First-principles data

polar orthorhombic hafnia (Pca2$_1$), Mn$_{i}$ defect; hybrid DFT (HSE06) (remark: a lower state may be missing; this method missed its lab check on levels); FWHM at 300 K of the luminescence from electron capture by a centre of charge +3 0.86 eV